Computed values

Q: What does r2SCAN meta-GGA give for AgCu4F8 in C2/m?
A: The net moment is 0.2 μB per atom.

Task: estimate the r2SCAN+rVV10 result for C8H10O4 in P-1.
Answer: electron density of states mass 3.3 m_e, effective density of conduction states at 300 K 1.5e+20 per cm³, distance to the next conduction band 2.35 eV, hole mass 4.7 m_e, hole density of states mass 7.8 m_e and effective density of valence states at 300 K 5.4e+20 per cm³

Task: estimate the r2SCAN shifted to the HSE06 gap with spin–orbit coupling result for FrLiMgPo2 in I-4m2.
Answer: refractive index at long wavelengths 2.47, electronic permittivity 6.09, refractive index at 589 nm 2.71, birefringence at long wavelengths 0.021, birefringence at 589 nm 0.058 and onset of direct absorption at 1 per μm 1.46 eV

Task: estimate the r2SCAN meta-GGA result for CdAl4P4Se in R3m.
Answer: elastic constant (C11) 144 GPa, elastic constant (C12) 51.3 GPa, elastic constant (C13) 44.6 GPa, elastic constant (C33) 166 GPa, elastic constant (C44) 33.9 GPa and elastic constant (C14) -11.7 GPa

Task: estimate the r2SCAN+U shifted to the HSE06 gap result for Li2Mn2OF6 in P-1.
Answer: refractive index at 589 nm (at 27° from c) 1.58, refractive index at 589 nm (at 45° from a) 1.68 and refractive index at 589 nm (at 35° from b) 1.73

Q: What does r2SCAN meta-GGA give for FrSmO2 in R-3m?
A: The hole mass (in the ab plane) is 2.4 m_e and the hole mass (along c) is 0.96 m_e.

Q: What does r2SCAN+rVV10 give for CaLa2Bi9 in P4/mmm?
A: The field gradient Vzz (Ca) is 0.08 ×10²¹ V/m², the field gradient's asymmetry (Ca) is 0.00, the quadrupole coupling size (Ca) is 0.075 MHz and the highest NQR line (Ca) is 0.016 MHz.

Q: What does r2SCAN meta-GGA give for ZrZnInGa in Pmmm?
A: The electrons per atom (filled shells, In 5p) is 2.3, the band centre from the Fermi level (filled shells, In 5p) is -3.91 eV, the electrons per atom (filled shells, Ga 4s) is 1.2, the band centre from the Fermi level (filled shells, Ga 4s) is -6.85 eV, the electrons per atom (filled shells, Ga 4p) is 2.4 and the band centre from the Fermi level (filled shells, Ga 4p) is -3.56 eV.